{"formula": "Se vacancy with added O near the interface of amorphous Al2O3 on monolayer WSe2", "case": "1.6 Å from interface 1 in monolayer WSe2", "xc": "HSE06+D3(BJ)", "remark": "one site in one model; a metastable level; includes a wider rearrangement of the stack; an unsure charge correction; this method missed its lab check", "Fermi level at the -1/-2 charge-state crossover, relative to the monolayer WSe2 VBM [eV]": 1.34}
{"formula": "interstitial H near the interface of amorphous HfO2 on monolayer WSe2", "case": "0.4 Å into the monolayer WSe2 from interface 2, bonded to 1 O at charge +1, bonded to 1 Hf at charge -1", "xc": "r2SCAN+rVV10", "remark": "one site in one model; one charge is only metastable; its depth differs with its charge; the same calculation in HSE06 missed its lab check", "Fermi level at the +1/0 charge-state crossover, relative to the monolayer WSe2 VBM [eV]": 3.08, "Fermi level at the +1/-1 charge-state crossover, relative to the monolayer WSe2 VBM [eV]": 1.79}